1. BaHfO6Ti2 (No. 123): LAK density of states within about 0.2 eV of the Fermi energy 0.438 states/eV per atom, DOS spin polarization near EF 31.59 %, largest atomic spin magnetic moment 0.441 μ_B
2. AlNi (No. 166), biaxially strained by +1.5% in the (0001) plane: DFT (PBE) density of states within about 0.2 eV of the Fermi energy 0.398 states/eV per atom, mean Fermi velocity ⟨vF⟩ 6.422 10⁵ m/s, E_strained − E_unstrained 4.090 meV per atom, average in-plane stress (tensile positive) 3.773 GPa
3. CN3Zr6 (No. 146), +2.25% uniaxial deformation along [0001]: DFT (PBE) density of states within about 0.2 eV of the Fermi energy 0.633 states/eV per atom, E_strained − E_unstrained 6.496 meV per atom, longitudinal stress in uniaxial tension (+) or compression (−) 6.384 GPa
4. CrMoN2 (No. 194), biaxially strained by +2.4% in the (0001) plane: optB88-vdW density of states within about 0.2 eV of the Fermi energy 0.711 states/eV per atom, E_strained − E_unstrained 18.82 meV per atom, average in-plane stress (tensile positive) 14.05 GPa
5. RuRhAl (P3m1), on the lattice of CoRhAl: RPBE density of states within about 0.2 eV of the Fermi energy 0.607 states/eV per atom, mean Fermi velocity ⟨vF⟩ 4.219 10⁵ m/s
6. S2SnZn (No. 99): DFT (r2SCAN) (remark: doubtful) density of states within about 0.2 eV of the Fermi energy 0.112 states/eV per atom
7. cubic perovskite SrNbO3 (Pm-3m), -0.5% biaxial strain in the (001) plane: DFT (PBE) (remark: doubtful) density of states within about 0.2 eV of the Fermi energy 0.249 states/eV per atom
8. ordered ZrS1.5Se0.5 (No. 156): vdW-DF-cx (remark: doubtful) density of states within about 0.2 eV of the Fermi energy 0.178 states/eV per atom
9. Cd4GeS3Te2 (I4mm), on the lattice of Cd4SnS3Te2: DFT (LDA) density of states within about 0.2 eV of the Fermi energy 0.148 states/eV per atom
10. Ti3PdSi4 (Pmmm), at 16 GPa: DFT (PBE) density of states within about 0.2 eV of the Fermi energy 0.593 states/eV per atom
11. AlGeHfN (No. 187), under an applied pressure of 1.5 GPa: LAK density of states within about 0.2 eV of the Fermi energy 0.181 states/eV per atom
12. ordered W0.5Mo0.5 (No. 65), at the lattice parameters of TaMo: DFT (PBEsol) density of states within about 0.2 eV of the Fermi energy 0.544 states/eV per atom, mean Fermi velocity ⟨vF⟩ 7.266 10⁵ m/s
13. Co3Ru (No. 12): DFT (PBEsol) density of states within about 0.2 eV of the Fermi energy 1.592 states/eV per atom, mean Fermi velocity ⟨vF⟩ 2.482 10⁵ m/s, DOS spin polarization near EF -22.87 %, largest atomic spin magnetic moment 1.604 μ_B
14. AsFV (No. 65): r²SCAN+D3(BJ) (remark: not the ground state) density of states within about 0.2 eV of the Fermi energy 0.484 states/eV per atom, DOS spin polarization near EF 13.38 %, largest atomic spin magnetic moment 1.854 μ_B
15. hexagonal close-packed lanthanum metal, +1.2% uniaxial deformation along [11-20]: r²SCAN+D3(BJ) density of states within about 0.2 eV of the Fermi energy 1.823 states/eV per atom, mean Fermi velocity ⟨vF⟩ 3.684 10⁵ m/s, E_strained − E_unstrained 0.616 meV per atom, longitudinal stress in uniaxial tension (+) or compression (−) 0.458 GPa
16. CsI3Tl (No. 221): DFT (PBEsol) density of states within about 0.2 eV of the Fermi energy 0.264 states/eV per atom